Computed values

Mg3H2Cl4, slab model of the (100) surface, thickness: approx. 7 Å, indexing: ordered cell, substitution: F for outermost Cl | PBE+D3(BJ) | electron affinity: 2.03 eV
cristobalite SiO2 (P4_12_12, tetragonal), (001) surface, film 5.3 angstroms in thickness | PBEsol | electron affinity: 4.63 eV [observed: SiO2 (amorphous): electron affinity 0.9 eV (300 K, approximate)]
ordered Sc0.5In0.5N (P3m1, trigonal), (11-20) surface, film 7.1 angstroms in thickness | PBE | electron affinity: 3.19 eV
GaLiS2 (I-42d, tetragonal), (110) surface, film 10.0 angstroms in thickness | PBE | electron affinity: 3.59 eV
InS (P63/mmc), sheet, 3 layers | PBE+D3(BJ) | electron affinity: 4.82 eV
GaPSe4 (I-4, tetragonal), (100) surface, film 12.0 angstroms in thickness | SCAN | electron affinity: 4.53 eV
marcasite RuP2, (010) surface, film 11.7 angstroms in thickness | HSEsol | electron affinity: 4.90 eV
MgO (Fm-3m), (110) surface, 4.5 Å film | PBE | electron affinity: 3.20 eV [observed: MgO (Fm-3m): electron affinity 1 eV]
PdNa2C2 (P-3m1, trigonal), (11-20) surface, film 4.5 angstroms in thickness | PBE | electron affinity: 1.95 eV
InGa3Se4 (Cm), sheet, 1 layer | HSE06@PBE (remark: doubtful) | electron affinity: 3.80 eV
MoSeS (P-3m1, trigonal), free-standing 2D crystal, N = 2 layers | rSCAN | electron affinity: 4.74 eV
MgGeO3 (C2/m, monoclinic), (001) surface, film 6.2 angstroms in thickness | LDA | electron affinity: 4.42 eV
Sn3SiS8, sheet | r²SCAN+D3(BJ) | electron affinity: 5.30 eV
ilmenite-type SnMgO3 (R-3, rhombohedral), (11-20) surface, film 10.6 angstroms in thickness | LDA | electron affinity: 5.78 eV
wurtzite GaSb (P6_3mc, hexagonal), (10-10) surface, film 11.4 angstroms in thickness | revPBE | electron affinity: 3.69 eV [observed: GaSb (zincblende, F-43m): electron affinity 4.03 eV (300 K)]
Janus PtSSe (P3m1, trigonal), free-standing 2D crystal, 1 ML | rev-vdW-DF2 (remark: doubtful) | electron affinity: 5.03 eV